DFT results

Formula  Space group  System  Theory  Result
orthorhombic LaNi2PC  Cmcm  using the LaNi2PN cell parameters  r2SCAN meta-GGA  frequency of the lowest Γ-point optical mode (negative values denote imaginary frequencies) 109.1 cm⁻¹
Xe  P63/mmc  -  r2SCAN+D3(BJ)  frequency of the lowest Γ-point optical mode (negative values denote imaginary frequencies) 19.67 cm⁻¹
rhombohedral Al7P2AsSb4  R3m  -  r2SCAN0  calculated lowest direct bandgap 1.926 eV
orthorhombic TiMoN  Imma  -  DFT (PBEsol)  electrical resistivity at 300 K 41.8 μΩ-cm
tetragonal TiVGe  I4/mmm  uniaxially strained by +0.5% along [100]  HSEsol  electronic density of states near the Fermi level (within about 0.2 eV) 0.397 states/eV per atom; strain energy per atom 0.017 meV atom⁻¹; axial stress under uniaxial loading (tensile positive) -0.079 GPa
Ag2GeSiS4  Fmm2  -  HSE06 hybrid DFT  calculated energy gap 2.07 eV
tetragonal LuRh2PtB  P4/mmm  -  PET-OMat-S (machine-learned potential)  Voigt–Reuss–Hill shear modulus 74.79 GPa; aggregate Young's modulus Y (VRH) 198.5 GPa; elastic stiffness coefficient c11 314.3 GPa; elastic stiffness coefficient c12 133.3 GPa; elastic stiffness coefficient c13 118.9 GPa; elastic stiffness coefficient c33 350.6 GPa
MoS2  P-6m2  -  HSE06 hybrid DFT  calculated lowest direct bandgap 2.164 eV
cubic IrPSe  P213  -  DFT (PBEsol)  frequency of the lowest Γ-point optical mode (negative values denote imaginary frequencies) 127.3 cm⁻¹; ⟨ε∞⟩ 15.98; mean long-wavelength refractive index 3.998; optical birefringence (extraordinary minus ordinary) 0.000
tetragonal Lu4CS3  I4/mmm  -  WC  electronic density of states near the Fermi level (within about 0.2 eV) 0.281 states/eV per atom
Ta6Te3S  Amm2  -  r2SCAN+D3(BJ)  calculated energy gap 0.00 eV
ScIrGa2  Cmcm  -1.5% uniaxial strain along [010]  PET-OMat-S (machine-learned potential)  mean atomic volume 17.0 Å³/atom